## Ga5AlAs6 (R3), neutral As vacancy (site 4 of 4), 48-atom cell, from the pure elements
r²SCAN results
remark: doubtful: it includes the strain energy of another functional's geometry
defect formation enthalpy ΔHf: 4.02 eV

## CdZnSn2O6 (R3), neutral Zn-on-Cd antisite, 40-atom cell, from the pure elements
GGA-PBEsol results
defect formation enthalpy ΔHf: -0.35 eV

## ordered In₀.₅Al₀.₅N (I4̄2d), neutral vacant aluminum site (Va_Al), supercell size: 32 atoms, reference: pure elements
DFT-LDA results
remark: doubtful: it includes the strain energy of another functional's geometry
defect formation enthalpy ΔHf: 9.73 eV

## K₂GeAs₂ (Ibam), neutral vacant germanium site (Va_Ge), supercell size: 30 atoms, reference: pure elements
r²SCAN results
defect formation enthalpy ΔHf: 3.29 eV